First-principles data

Task: estimate the ωB97M-V//r²SCAN+rVV10 with a CCSD(T) cluster correction result for the ligand transfer F* + SiHCl(CH3)2 → Cl* + SiHF(CH3)2, which hands Cl to a top Si atom (originally bonded to 3 N and 1 F) on (0001)-oriented β-Si3N4 with a mixed surface termination of F (6.0 per nm²) and NH (6.0 per nm²) (1.50 nm² supercell) (remark: not checked against measurements).
Answer: pre-reaction adsorption energy, negative for a bound state -0.57 eV, overall reaction energy, separated reactants to separated products 0.24 eV, energy of the adsorbed products relative to the separated reactants, before desorption -0.25 eV and product desorption energy 0.49 eV

Q: What does HSE06-D3(BJ)//r²SCAN+rVV10 with a ωB97M-V cluster correction give for the etch step (*Ge)(*GeH)2Ge• + C2F6(g) → (*Ge)(*GeH)2GeF + CF3(CF2)(g) (the dangling bond taking F from C2F6) on Ge(110), with one H on each top Ge atom (1.36 nm² cell) (remark: not checked against measurements)?
A: The pre-reaction adsorption energy (negative = favorable) is -0.17 eV, the overall reaction energy (isolated reactants to isolated products) is 0.57 eV, the reaction energy ΔE_r (free reactants to adsorbed products, desorption excluded) is 0.34 eV and the desorption energy of the gas-phase product is 0.23 eV.

Q: What does HSE06-D3(BJ)//r²SCAN+rVV10 give for the reaction OH* + H2O2 → OOH* + H2O (surface group's replacement) on hydroxylated wurtzite ZnO(0001), with 5.6 bridging OH per nm² (1.08 nm² cell) (remark: not checked against measurements; the polar slab has an unscreened field)?
A: The adsorption energy prior to reaction, negative for binding is -1.53 eV.

Q: What does HSE06-D3(BJ)//r²SCAN+rVV10 give for the etch step Cl2(g) → Cl (on a further Si) + Cl (on a further Si), with the surface's Si-Si and Si-Si parted, and Si-F formed (the first reaction of Cl2 near the Si-Si back bond of (*Si)SiF3; once the site has reacted with 2 F2) on F/Si(111) at a coverage of one F on every top-layer Si atom (cell area 1.15 nm²) (remark: not checked against measurements; an adsorbed atom starts beneath the surface)?
A: The pre-reaction adsorption energy (negative = favorable) is -0.19 eV.

Task: estimate the rev-vdW-DF2//r²SCAN+rVV10 result for the reaction O-Sb(OEt)2* + H → O-Sb(OEt)* + EtOH (ligand's removal by a hydrogen atom; following O-H* + Sb(OEt)3 → O-Sb(OEt)2* + EtOH; the grafted Sb is bonded to one O of the surface) on hydroxylated (101) surface of α-cristobalite SiO2, 4.9 OH nm⁻², all single silanols (1.63 nm² supercell) (remark: not checked against measurements).
Answer: adsorption energy prior to reaction, negative for binding -0.06 eV, reaction energy ΔE, separated reactants → separated products -0.88 eV, best-site reaction energy including product desorption, from separated reactants to separated products (best of the sites found) -0.95 eV, E(adsorbed products) − E(separated reactants), before desorption -1.70 eV and desorption energy of the gaseous product 0.82 eV

Q: What does RPBE//r²SCAN+rVV10 give for the reaction O-H* + ZnEt2 → O-ZnEt* + C2H6 (first ligand exchange) on monoclinic HfO2(-111), hydroxylated with 2.3 nm⁻² terminal OH, 2.3 nm⁻² bridging OH and 2.3 nm⁻² H2O (1.31 nm² supercell) (remark: not checked against measurements)?
A: The adsorption energy prior to reaction, negative for binding is 1.02 eV and the best-site reaction energy including product desorption, from separated reactants to separated products (best of the sites found) is -0.79 eV.

Task: estimate the RPBE//r²SCAN+rVV10 result for the ligand transfer F* + Hhfac → hfac* + HF, which hands hfac to a top Ga atom (originally bonded to 3 N and 3 F) on GaN(0001):F (3 F per 4 top Ga) (1.40 nm² supercell) (remark: not checked against measurements; other bonds change too; the polar slab has an unscreened field).
Answer: pre-reaction adsorption energy, negative for a bound state 0.27 eV, overall reaction energy, separated reactants to separated products 0.29 eV, energy of the adsorbed products relative to the separated reactants, before desorption -0.43 eV and product desorption energy 0.73 eV

Task: estimate the rev-vdW-DF2//r²SCAN+rVV10 result for the reaction N2H4 → NHNH2* + H* (dissociative adsorption) on uncovered rutile TiO2(110) (1.15 nm² supercell) (remark: not checked against measurements; sensitive to the slab's thickness).
Answer: adsorption energy prior to reaction, negative for binding -1.78 eV and reaction energy relative to the separated reactants -1.27 eV

Task: estimate the RPBE//r²SCAN+rVV10 result for the reaction O-H* + Zr(NEtMe)4 → O-Zr(NEtMe)3* + HNEtMe (first ligand exchange) on OH-covered a-InGaZnO4 with 6.9 OH sites per nm² (cell area 1.16 nm²) (remark: not checked against measurements; crowded by its periodic images; one patch of a glass that a learned potential made).
Answer: adsorption energy prior to reaction (negative values indicate binding) 0.55 eV

Task: estimate the rev-vdW-DF2//r²SCAN+rVV10 result for the reaction O-Ti(NMe2)3* + H2O → O-Ti(NMe2)2(OH)* + HNMe2 (co-reactant's ligand exchange; following O-H* + Ti(NMe2)4 → O-Ti(NMe2)3* + HNMe2; the grafted Ti is bonded to two O of the surface) on hydroxylated monoclinic-phase ZrO2(-111) at 4.5 bridging OH per nm² (cell area 1.33 nm²) (remark: not checked against measurements).
Answer: adsorption energy prior to reaction (negative values indicate binding) -1.07 eV, overall reaction energy ΔE (isolated reactants → isolated products) -0.53 eV, final-state energy with the by-product desorbed, referenced to the isolated reactants (best site found) -0.82 eV and energy of reaction with all products still adsorbed, relative to the isolated reactants -0.35 eV

Q: What does r²SCAN+rVV10 give for the reaction O-H* + SiCl4 → O-SiCl3* + HCl (first ligand exchange) on β-Ga2O3(010) terminated by 5.8 singly coordinated and 5.8 bridging OH per nm² (cell area 1.37 nm²) (remark: not checked against measurements; includes a rearrangement of the surface; other bonds change too)?
A: The adsorption energy prior to reaction (negative values indicate binding) is -1.20 eV.

Task: estimate the r²SCAN+rVV10 result for the ligand transfer F* + SnCl4 → Cl* + SnFCl3, which hands Cl to a top Zr atom (originally bonded to 6 F) on β-ZrF4(-111) slab (1.80 nm² supercell) (remark: not checked against measurements).
Answer: pre-reaction adsorption energy, negative for a bound state -0.56 eV, overall reaction energy, separated reactants to separated products 0.60 eV, energy of the adsorbed products relative to the separated reactants, before desorption -0.37 eV and product desorption energy 0.97 eV

Task: estimate the RPBE//r²SCAN+rVV10 result for the etch step (*C)3CH + CF3(g) → (*C)3C• + CHF3(g) (CF3• taking H) on fully H-terminated diamond(111) (1 ML, one H per top-layer C) (cell area 0.88 nm²) (remark: not checked against measurements).
Answer: pre-reaction adsorption energy (negative = favorable) 0.07 eV, overall reaction energy (isolated reactants to isolated products) -0.32 eV, reaction energy ΔE_r (free reactants to adsorbed products, desorption excluded) -0.29 eV and desorption energy of the gas-phase product -0.02 eV

Q: What does rev-vdW-DF2//r²SCAN+rVV10 give for the reaction O-H* + Zr(NMe2)4 → O-Zr(NMe2)3* + HNMe2 (first ligand exchange) on chlorinated α-Al2O3(0001), with 5.1 terminal Cl and 5.1 bridging OH per nm² (1.37 nm² cell) (remark: not checked against measurements)?
A: The adsorption energy prior to reaction, negative for binding is -1.04 eV, the best-site reaction energy including product desorption, from separated reactants to separated products (best of the sites found) is -0.74 eV and the E(adsorbed products) − E(separated reactants), before desorption is 0.89 eV.

Q: What does r²SCAN+rVV10 give for the reaction AlMe2(OiPr) → AlMe(OiPr)* + Me* (dissociative adsorption) on Al(111) clean surface (1.10 nm² supercell) (remark: not checked against measurements)?
A: The adsorption energy prior to reaction, negative for binding is -1.61 eV, the reaction energy relative to the separated reactants is -1.07 eV and the reaction energy at the most stable site found, from separated reactants to product is -1.25 eV.

Q: What does r²SCAN+rVV10 give for the ligand transfer O* + CF4 → O-CF3* + F*, which hands F to a top In atom (originally bonded to 5 O) on (111)-oriented bixbyite In2O3 with a clean surface (1.78 nm² supercell) (remark: not checked against measurements)?
A: The pre-reaction adsorption energy, negative for a bound state is -0.36 eV.